Q: What does r2SCAN+rVV10 give for CuBr2 (copper dibromide) (space group C2/m)?
A: The Pugh's ductility index (B/G) is 1.84, the longitudinal wave speed cL is 2.68 km s⁻¹, the transverse wave speed cT is 1.50 km s⁻¹, the average sound velocity is 1.67 km s⁻¹, the characteristic Debye temperature Θ is 170 K and the glass limit of κ_lat is 0.37 W/(m K).

Q: What does DFT-r2SCAN give for dhcp FeH (space group P63/mmc)?
A: The bare plasma frequency ωpl is 5.26 eV, the root-mean-square Fermi velocity is 3.87 ×10⁵ m/s, the λ × ρ0 is 8.78 ×10⁻¹⁶ Ω m², the smallest principal plasma frequency is 4.69 eV, the ωp,max is 6.25 eV and the resistivity–mean free path product along the best axis is 7.54 ×10⁻¹⁶ Ω m².

Task: estimate the DFT-r2SCAN result for LaZnGe (space group P63/mmc) (remark: metallic, and in good metals electrons carry most of the heat).
Answer: Pugh's ductility index (B/G) 1.33, longitudinal wave speed cL 4.84 km s⁻¹, transverse wave speed cT 2.97 km s⁻¹, average sound velocity 3.28 km s⁻¹, characteristic Debye temperature Θ 342 K and glass limit of κ_lat 0.74 W/(m K)

Q: What does DFT-r2SCAN give for ErPaN2Se (space group I4mm)?
A: The E_f is -2.06 eV per atom.

Q: What does DFT-r2SCAN give for Y3Cu2Zn (space group P-3m1)?
A: The L* is 71, the CIELAB a* is 0.00, the b* (CIELAB color) is 7 and the chroma C* is 7.

Task: estimate the DFT-r2SCAN result for Fe5Co3 (space group P4/mmm).
Answer: mean atomic volume 11.4 Å^3/atom

Task: estimate the DFT-r2SCAN result for BaAgAu4Sn2 (space group R-3m).
Answer: bare plasma frequency ωpl 4.26 eV, root-mean-square Fermi velocity 8.28 ×10⁵ m/s, λ × ρ0 23.3 ×10⁻¹⁶ Ω m², smallest principal plasma frequency 1.27 eV, ωp,max 5.14 eV and resistivity–mean free path product along the best axis 16.2 ×10⁻¹⁶ Ω m²

Task: estimate the DFT-r2SCAN result for BaRhIn3Sn (space group Pmma).
Answer: E_f -0.52 eV per atom

Q: What does r2SCAN+rVV10 give for C8H16N2O2S2 (space group P21/c)?
A: The ΔE(VB1–VB2) is 0.00 eV.

Task: estimate the DFT-r2SCAN result for BaPbP2O7 (space group Pnma).
Answer: average Bader charge of Ba 1.71 e, average Bader charge of Pb 1.54 e, average Bader charge of P 3.86 e and average Bader charge of O -1.57 e

Q: What does DFT-r2SCAN give for Ru3GaGe2 (space group P4/mmm)?
A: The mean atomic volume is 13.5 Å^3/atom.

Task: estimate the r2SCAN+U+rVV10 shifted to the HSE06 gap result for Tl2VBr4 (space group Pbam).
Answer: theoretical absorption onset energy minus bandgap 0.93 eV, direct optical absorption onset E_onset at 10 μm⁻¹ 4.25 eV, direct absorption coefficient at 589 nm 0.00 per μm and ideal solar cell efficiency for a 0.5 μm thick absorber with direct absorption only 5.8 %

Task: estimate the DFT-r2SCAN result for Co3Ir2Pt2 (space group C2/m).
Answer: density of states at the Fermi energy 0.86 per eV per atom

Task: estimate the DFT-r2SCAN result for Cs2TlLaF6 (space group P21/c).
Answer: E_hull 47 meV/atom, cohesive energy Ec 4.56 eV per atom, D_calc 5.03 g cm⁻³ and formation energy per atom including spin-orbit coupling -3.279 eV per atom

Task: estimate the DFT-HSE06 result for Li6FeBr8 (space group I4/mmm).
Answer: theoretical Eg 3.88 eV

Task: estimate the DFT-r2SCAN result for LaIr4Se8 (space group R-3m).
Answer: theoretical band gap with SOC 0.00 eV